Calculated properties

1. MgAg3Ga3 intermetallic (space group R-3), point defect V_{Mg}^×, simulation box of 28 atoms: HSE12s density of states within about 0.4 eV of the Fermi level 0.242 states/eV per atom